{"compound": "TiN", "space_group": "Fm3̄m, #225", "system": "step running along the [011] direction on the (100) facet, unreconstructed monolayer-high step on vicinal (9 1̄ 1) with 13.4 Å wide terraces, second most favorable edge termination in PBEsol at the midpoint of the chemical potential range, 3-fold Ti as its least coordinated atom, N-deficient by 0.5 atoms per step repeat compared with bulk plus terraces, at the 3-fold coordinated Ti atom with a 2.53 Å bond cutoff", "method": "PBEsol", "outward relaxation perpendicular to the vicinal surface relative to the bulk-terminated position [Å]": -0.15, "average change from bulk in the lengths of bonds to neighboring atoms [%]": -6.2, "εd − EF (occupied states only) [eV]": -2.79}
{"compound": "CH₃CHCH(ads) → CH₃CCH(ads) + H(ads) on Al-terminated γ-TiAl(110)", "method": "r2SCAN+rVV10//rev-vdW-DF2", "remark": "not checked against measurements; the slab's lower magnetic state isn't used", "ΔEr (each adsorbed species calculated separately) [eV]": -0.70}
{"compound": "reaction Ni(iPr-amd)2* → Ni(CH3CH(CH2)NC(CH3)NCH(CH3)CH3)(iPr-amd)* + H* on Al/Ni-terminated NiAl(110) precovered with 2.4 CH3 per nm²", "system": "1.64 nm² cell, iPr-amd: N,N'-diisopropylacetamidinate", "method": "r2SCAN+rVV10//rev-vdW-DF2", "remark": "the same calculation in rev-vdW-DF2 missed its lab check on clean surfaces' barriers; any barrier to entering the layer is left out", "transition-state energy relative to the gas-phase reactant [eV]": -0.43}
{"compound": "atomic F adsorbed on bare α-quartz SiO2(0001), closed by siloxane bridges", "system": "surface coverage 0.70 /nm²", "method": "ωB97M-V//r2SCAN+rVV10", "remark": "not checked against measurements; a bond of the surface opens", "adsorption energy (negative if bound) [eV]": -1.92, "adsorption energy relative to ½ F₂ [eV]": -1.10}
{"compound": "amorphous In-Zn-O with In:Zn = 1:2", "system": "In atom (bonded to 6 O; 2.82 Å from the defect) at interstitial H (charge +1; as a hydroxyl; nearest metals Zn at 2.3 Å, In at 2.6 Å, In at 2.8 Å, In at 2.9 Å and Zn at 3.2 Å)", "method": "r2SCAN", "remark": "such values missed their lab check, which had only other elements; a learned potential made the glass", "¹¹⁵In quadrupolar coupling constant C_Q [MHz]": 197, "EFG asymmetry parameter η": 0.31}
{"compound": "gas-phase reaction Co(CO)2(NO)(CNMe) → Co(CO)(NO)(CNMe) + CO", "system": "CNMe: methyl isocyanide", "method": "ωB97M-V//PBE0-D3(BJ)", "remark": "this method missed its lab check; the functionals disagree widely; spin-contaminated", "BDE at 298 K [kJ mol⁻¹]": 112.1, "ΔrG (298 K, 1 bar) [kJ mol⁻¹]": 63, "ΔrG (500 K, 1 bar) [kJ mol⁻¹]": 29, "ΔrG (700 K, 1 bar) [kJ mol⁻¹]": -5}
{"compound": "the gas-phase dissociative electron attachment e⁻ + CrO3 → CrO2 + O⁻", "method": "B2GP-PLYP-D3(BJ)//ωB97X-D3(BJ)", "remark": "not checked against measurements; the double hybrid and the other functionals disagree; spin-contaminated", "Eth (thermochemical, 0 K) [eV]": 4.49}
{"compound": "acac* → CH₃C(O)CHC(CH₂)O* + H* on the Mo(321) surface", "system": "acac: acetylacetonate", "method": "RPBE//rev-vdW-DF2", "remark": "not checked against measurements", "ΔEr (each adsorbed species calculated separately) [eV]": -0.47}
{"compound": "O-site N dopant in a-InGaZnO₄ (270 K/ps quench)", "system": "O site, original bond lengths Ga–O 1.87 Å, Zn–O 2.03 and 2.05 Å, In–O 2.26 Å, EF at the CBM, referenced to ½N₂ and ½O₂", "method": "HISS", "remark": "a learned potential made the glass; not checked against measurements, and a related check on crystals missed; one site in one model", "defect formation energy E^f[X^q] for q = +1 [eV]": 6.47, "defect formation energy E^f[X^q] for q = -1 [eV]": 3.23}
{"compound": "amorphous In-Zn-O with In:Zn = 1:1", "system": "O atom (bonded to 3 In and 1 Zn; 3.94 Å from the defect) at interstitial H (charge +1; as a hydroxyl; nearest metals Zn at 2.5 Å, Zn at 2.5 Å, In at 2.8 Å, In at 2.9 Å and In at 3.1 Å)", "method": "r2SCAN", "remark": "such values missed their lab check; a learned potential made the glass; the sign means little, as η is near 1", "¹⁷O NMR quadrupolar coupling parameter C_Q [MHz]": -2.51, "EFG asymmetry parameter η": 0.94}
{"compound": "Zr-alloyed SrTiO₃ perovskite with 1 Zr on the Ti sublattice per 4 formula units", "system": "(001) epilayer with +1% strain along both in-plane directions, space group P1, referred to pseudocubic axes a ≤ b, monodomain, constant strain, 0 K", "method": "r2SCAN+rVV10 with PBEsol's Born charges and ε∞", "remark": "this method missed its lab check; for one orientation of the dopants; the cell is polar, so this may be a frozen ferroelectric's response; omits the quantum motion that keeps real SrTiO3 non-polar", "smallest principal value of the zero-frequency dielectric tensor": 51.9, "second-largest eigenvalue of the total (electronic + ionic) dielectric tensor": 58.6, "maximum principal static relative permittivity": 74.2}
{"compound": "amorphous HfO2 with 6.7 OH per nm²", "system": "reaction O-H* + Hf(NEtMe)4 → O-Hf(NEtMe)3* + HNEtMe (Hf(NEtMe)4 = tetrakis(ethylmethylamido)hafnium) at a full inhibitor layer of acetylacetone (enol) (bound by Hacac + OH* → C5H7O2* + H2O; 3.3 per nm²), 1.19 nm² cell, gas at 10 Pa", "method": "transition-state theory on HSE06-D3(BJ)//r2SCAN+rVV10", "remark": "not checked against measurements; a surface atom is drawn up, over an unknown barrier; an unconfirmed saddle; crowded by its periodic images; one patch of a glass that a learned potential made; with estimated vibrations", "log10 of the net rate per site in s⁻¹ at 150 °C, for this reaction in the absence of competing ones": -23.0, "log10 of the net rate per site in s⁻¹ at 250 °C, for this reaction in the absence of competing ones": -20.0, "log10 of the net rate per site in s⁻¹ at 350 °C, for this reaction in the absence of competing ones": -17.9}
{"compound": "gas-phase cleavage of the parent ion RuFCl₂⁺ into the fragment ion RuCl₂⁺ and atomic F", "method": "ωB97M-V//ωB97X-D3(BJ)", "remark": "not checked against measurements; a ground state's spin is unsure", "fragmentation energy at 0 K [eV]": 3.01}
{"compound": "dissociative ionization of gaseous MoBr₂(CO)₄ to MoBr₂(CO)₃⁺ + CO + 2e⁻ by electron impact", "method": "PBE0-D3(BJ)//ωB97X-D3(BJ)", "remark": "not checked against measurements", "Eth (thermochemical, 0 K) [eV]": 9.42}
{"compound": "a-InGaZnO (In:Ga:Zn = 2:1:1)", "system": "O atom (bonded to 2 In and 1 Ga; 1.69 Å from the defect) at interstitial H (charge -1; as a hydroxyl; nearest metals Zn at 2.5 Å, Zn at 2.6 Å, In at 2.6 Å, In at 2.8 Å and Ga at 2.8 Å)", "method": "HSE06 on r2SCAN geometries", "remark": "such values missed their lab check; a learned potential made the glass; metals trap two of the electrons, and in HSE06 such forms are almost never as stable as charge +1; includes a lasting rearrangement of the glass", "¹⁷O NMR quadrupolar coupling parameter C_Q [MHz]": 2.80}
{"compound": "α-Al2O3", "space_group": "R-3c", "system": "Sc migration by the vacancy mechanism, path: the lowest for long-range travel, on Al's site, paired with a vacancy of Al, charge -3", "method": "HSE06", "remark": "not checked against measurements", "E_mig [eV]": 2.49}
{"compound": "gas-phase dissociation SnH2Et2⁺ → SnHEt2 + H⁺", "method": "ωB97M-V//ωB97X-D3(BJ)", "remark": "not checked against measurements", "fragmentation energy at 0 K [eV]": 8.16}
{"compound": "the gas-phase reaction Al(CH3CH(CH3)O)(CH3)2 + Si(OOH)(OSiH3)3 → Al(OOSi(OSiH3)3)(CH3CH(CH3)O)(CH3) + CH4", "system": "second reactant: a molecular model of a hydroperoxide; surface modeled: silica", "method": "r2SCAN-D4//ωB97X-D3(BJ)", "remark": "not checked against measurements; the new group bends back onto the metal, which a surface may not allow", "ΔHr(T = 298 K) [kJ mol⁻¹]": -195.9}
{"compound": "gas-phase dissociative electron attachment e⁻ + InMe(NHMe) → InMe⁻ + NHMe", "method": "B2GP-PLYP-D3(BJ)//ωB97X-D3(BJ)", "remark": "not checked against measurements", "Eth (thermochemical, 0 K) [eV]": 1.19}
{"compound": "rutile TiO2", "space_group": "P42/mnm", "system": "Al on Ti's site next to a vacancy of O, charge 0, spin 1/2, about C1 symmetry, nucleus: Ti with 6 O at 1.99 to 2.08 Å, with the most spin", "method": "HSE06", "remark": "hardly checked against measurements for such a metal; much of the isotropic part may be the PAW potential's error; the orbital term is left out, and may be large", "A_iso(⁴⁷Ti) [MHz]": 30.9}
{"compound": "Mo((CH₃)₃CN)(NH)* dissociation to Mo(NH)* + (CH₃)₃CN* on β-Mo₂N(001) (Mo/N-terminated)", "method": "rev-vdW-DF2", "remark": "this method missed its lab check; the program warned about an electronic state; only an estimate, as no saddle converged", "barrier height from the adsorbed reactant to the transition state [eV]": 1.40}
{"compound": "Σ59 (553)[1-10] symmetric tilt grain boundary in fcc Ir", "method": "PBEsol + Landauer transport", "remark": "the same calculation in r2SCAN missed its lab check", "Sharvin-corrected specific resistance [fΩ m²]": 0.545, "average reflection probability R [%]": 51.5, "area-normalized Landauer conductance [×10¹⁵ S/m²]": 0.9452}
{"compound": "cubic NaCl-structured AlN with anion-site O (6.25% of anion sites) compensated by cation-site vacancies (2.08% of cation sites)", "system": "Al₄₇N₄₅O₃ periodic cell, no epitaxial constraint, relaxed lattice", "method": "r2SCAN+rVV10", "mean Bader charge on Al atoms [e]": 2.55, "mean Bader charge on N atoms [e]": -2.54, "mean Bader charge on O atoms [e]": -1.78}
{"compound": "gas-phase dissociation Sn(OH)(dmap) → Sn(OH) + dmap", "system": "dmap: 1-dimethylamino-2-propoxo", "method": "r2SCAN-D4//ωB97X-D3(BJ)", "remark": "not checked against measurements", "ΔE_diss(0 K) [eV]": 3.87}
{"compound": "amorphous In-Ga-O with In:Ga = 3:1", "system": "Ga atom (bonded to 5 O; 3.24 Å from the defect) at interstitial H (charge -1; as H on metal; nearest metals In at 1.7 Å, Ga at 2.3 Å, In at 3.0 Å, Ga at 3.2 Å and Ga at 3.2 Å)", "method": "HSE06 on r2SCAN geometries", "remark": "such values missed their lab check; a learned potential made the glass; the structure isn't a minimum in HSE06; usually not the lowest form at this charge; includes a lasting rearrangement of the glass; the sign means little, as η is near 1", "nuclear quadrupole coupling constant C_Q of ⁷¹Ga [MHz]": 14.9}
{"compound": "isolated Xe⁰–Pb⁰ atom pair", "system": "for the lowest-energy unrestricted determinant found", "method": "scalar-relativistic CCSD(T)", "remark": "unlike r2SCAN's", "number of excess majority-spin electrons at a distance of 0.6 Å": 2, "number of excess majority-spin electrons at a distance of 0.7 Å": 2}
{"compound": "4H-SiC (P63mc) with As on 0.781% of the C sites (3.8×10²⁰ cm⁻³)", "system": "periodic array of neutral dopants, site beside 4 Si (hexagonal), at the undoped r2SCAN lattice, site symmetry 3m, no spin-orbit coupling", "method": "r2SCAN", "remark": "not checked against measurements; another form is close in energy, and other methods may prefer it", "Fermi level relative to the conduction band minimum [eV]": 0.165}
{"compound": "gaseous [AlH2(NEt2)]2", "method": "PBE0-D3(BJ)", "dipole moment [D]": 0.23, "ε_HOMO [eV]": -7.31, "theoretical HOMO–LUMO gap [eV]": 7.13, "zero-point correction [kJ mol⁻¹]": 815.0, "absolute entropy at 298 K (standard state) [J/(mol K)]": 532, "wavenumber of the strongest IR-active mode in the harmonic approximation [cm-1]": 742}
{"compound": "S on the W site at the (103)[010] symmetric tilt grain boundary in C11b WSi₂", "system": "one segregated atom for every 1.00 nm² of boundary", "method": "RPBE", "remark": "not checked against measurements", "Rice-Wang strengthening energy per solute atom (positive = strengthening, negative = embrittling), solute in its most stable site on either fracture surface [eV]": -5.00}
{"compound": "aqueous cleavage of the In-N bond of [In(OH)3-NH2]⁻ (a cluster model of InN in an alkali) by HF with H3O⁺", "system": "extra explicit H2O: 3, etchant: 1 mol/L, preassociated, pathway: metal binds incoming ligand first", "method": "ωB97M-V/SMD//B3LYP-D4", "remark": "this method missed its lab check; includes the metal's uptake of water; the metal may hold too few waters", "Eel(reactant complex) − Eel(separated reactants) [kJ mol⁻¹]": -259.2, "electronic energy change from the separated reactants to the first transition state (forming the In-F bond) [kJ mol⁻¹]": -234.0, "reaction intermediate electronic energy (bond not yet cleaved, incoming non-water group coordinated to the metal, zero at infinitely separated reactants) [kJ mol⁻¹]": -264.1, "second-step (In–N bond scission) transition-state electronic energy relative to the reactants at infinite separation [kJ mol⁻¹]": -215.2, "product complex (PC) electronic energy relative to infinitely separated reactants [kJ mol⁻¹]": -240.9}
{"compound": "β-Si3N4", "space_group": "P63/m", "system": "interstitial Ir, net spin 1 μB at charge +2 and 2 μB at charge +1", "method": "r2SCAN", "remark": "the carrier changes its orbital on the way; such barriers missed their lab check, and real ones can be far lower", "Marcus activation energy for electron capture by the defect in charge state +2 [eV]": 2.21, "Marcus barrier for hole capture in charge state +1 [eV]": 0.00}
{"compound": "H-covered Si(001)-2×1", "system": "reaction Si3H8(g) + H* → Si2H5* + SiH4(g) (exchange with a surface group; the molecule's Si atom gives one of its own H atoms to the leaving group, and takes the surface's) at a surface Ge atom next to Si, 2.36 nm² cell", "method": "rev-vdW-DF2//r2SCAN+rVV10", "remark": "not checked against measurements", "reactant adsorption energy (negative if bound) [eV]": -0.44, "E_rxn (separated products vs. separated reactants) [eV]": -0.54, "E_rxn with the gaseous product still adsorbed, relative to the separated reactants [eV]": -0.74, "desorption energy of the gaseous product [eV]": 0.20}